LDA run on CrVO4 (Cmmm) finished: ΔE_f = -2.5 eV/atom
PBEsol run on AlGaN2 (P4/mmm) finished: ΔE_f = -0.7 eV/atom